| formula | symmetry | system | functional | remark | result |
|---|---|---|---|---|---|
| CGe2Si | #115 | +3% (001) biaxial strain, out-of-plane dimension fixed | DFT-PBEsol | - | near-Fermi-level density of states (DOS, window half-width ≈ 0.2 eV) 0.069 states/eV per atom; strain-induced change in total energy 21.57 meV per atom; avg. in-plane stress (+ = tension) 6.661 GPa |
| kotulskite (PdTe) | P63/mmc | at 2 GPa | PET-OMAD-S (machine-learned potential) | without LO-TO splitting | highest phonon wavenumber at q = 0 (without LO–TO splitting) 197 cm^-1 |